First-principles data

1. CsYS₂ in No. 166, lattice parameters set to CsLaS₂ values: vdW-DF2 calculated bandgap 2.27 eV
2. ScInAl2N4 in P-4m2, -1.2% biaxial strain in the (100) plane: rSCAN mean atomic volume 12.3 Å3/atom